Computed values

compound, system, functional, average Ag–I bond length [Å], average silver–water bond length [Å], number of hydrogen bonds donated to outer-sphere water molecules, H-bond count with outer waters (solute as acceptor)
[AgI₂(H₂O)]- (solvent: water), "trigonal planar, singlet", B3LYP-D4/C-PCM with 12 explicit outer waters, 2.760, 2.519, 2, 6